Calculated properties

Co(Al) in tetragonal zirconium trialuminide (Al3Zr) (I4/mmm) (D0_23-ordered, aluminum site at Wyckoff 4e) was studied in RPBE (remark: not checked against measurements), where its formation energy relative to that of Co's most stable site (extreme Al-rich limit, where a native defect costs no energy) equals 1.30 eV, its formation energy relative to that of Co's most stable site (extreme Zr-rich limit, where a native defect costs no energy) equals 0.37 eV and its formation energy relative to that of Co's most stable site (chemical potentials midway between their two extremes) equals 0.37 eV.
Within RPBE, Co(Al) in monoclinic CuAl intermetallic (C2/m) (4i Wyckoff site of Al, closest atom Cu at a distance of 2.43 Å, unit cell with β = 125°) (remark: not checked against measurements) is found to have a formation energy relative to that of Co's most stable site (extreme Cu-rich limit, where a native defect costs no energy) of 1.56 eV, a formation energy relative to that of Co's most stable site (extreme Al-rich limit, where a native defect costs no energy) of 2.36 eV and a formation energy relative to that of Co's most stable site (chemical potentials midway between their two extremes) of 1.96 eV.